Calculated properties

HSE06-D3(BJ) on r2SCAN+rVV10 geometries predicts that a monolayer of HfSe2 atop a polar Al2Se3 monolayer isostructural with α-In2Se3 (1×1 polar layer strained to the 1×1 HfSe2 lattice, with its polarization and tetrahedrally coordinated side toward the overlayer) (remark: not checked against measurements) has an electrostatic potential step (vacuum above minus below) of 1.912 V.

HSE06 on r2SCAN+rVV10 geometries gives a monolayer of NbOI2-structured TaOClBr with its Cl above and its Br below (optimized from a polar starting geometry) (remark: not checked against measurements; it has no polar well) an electrostatic potential step (vacuum above minus below) of -0.447 V.

rev-vdW-DF2 gives a monolayer of SnSe2 atop a polar Ga2Se3 monolayer isostructural with α-In2Se3 (1×1 on 1×1 supercell, polar layer strained to match, polarization pointing away from SnSe2, which sits on the sixfold-coordinated side) (remark: not checked against measurements) an electrostatic potential step (vacuum above minus below) of -1.094 V.

LDA predicts that an α-In2Se3-type monolayer of In2Se2Te (Se-In-Se-In-Te from the bottom) (reversed form, fourfold metal above, in the cell of the polar form with fourfold metal below) (remark: not checked against measurements) has an electrostatic potential step (vacuum above minus below) of 1.426 V.